DFT results

DFT-PBEsol run on lanthanum-doped zinc blende Zn0.67Mg0.33O, 4.17% of cation sites, with vacancy compensation on 2.08% of cation sites, relaxed lattice parameters and positions (zero stress), one Zn29Mg16La2O48 SQS, no configurational averaging (remark: not checked against measurements) finished: unit-cell parameter a = 4.583 Å
DFT-HSE06 run on monoclinic ZrO2 [P21/c], (F_O–Y_Zr) defect complex, charge -1, spin 1/2, on the O site with 3 Zr at a mean 2.09 Å, about C1 symmetry, nucleus: F with 2 Zr at 2.18 to 2.24 Å, 1 Y at 2.24 Å and 1 O at 2.51 Å, part of the defect, 2.18 Å from the atom with the most spin (remark: in a test radical the isotropic part was over 25% off the all-electron value) finished: principal fluorine-19 hyperfine coupling closest to zero = 0.07 MHz, ¹⁹F principal hyperfine coupling constant (intermediate in magnitude) = -0.82 MHz, principal value of A(¹⁹F) with the largest magnitude = 21.3 MHz, A_FC^core(¹⁹F) = -2.86 MHz
DFT-HSE06 run on cubic Y2O3 [Ia-3], Ca on Y's site next to Ge on Y's site, charge +1, spin 1/2, on the Y site with 6 O at a mean 2.28 Å and the Y site with 6 O at a mean 2.28 Å, about C1 symmetry, nucleus: Y with 6 O at 2.20 to 2.46 Å, 2.23 Å from the atom with the most spin (remark: the isotropic part lacks core polarization) finished: isotropic HFCC of ⁸⁹Y = 8.54 MHz, axial component b of the ⁸⁹Y hyperfine tensor (where A∥ = a + 2b) = 0.15 MHz
DFT-PBEsol run on polar orthorhombic (Pca21) HfO2 with Ho on 6.25% of the cation sites and compensating vacancies on 1.56% of the O sites, stress-free, one quasi-random Hf30Ho2O63 cell (remark: not checked against measurements) finished: ε_∞ (mean) = 5.07